compound; symmetry; system; method; closest barium–sulfur distance, charge state +2 [Å]; displacement of Ba from the lattice site in charge state +2 [Å]; closest barium–sulfur distance, charge state 0 [Å]; displacement of Ba from the lattice site in charge state 0 [Å]
zinc-blende ZnS; F-43m; Ba on Zn's site; DFT (r2SCAN); 2.94; 1.03; 2.78; 0.49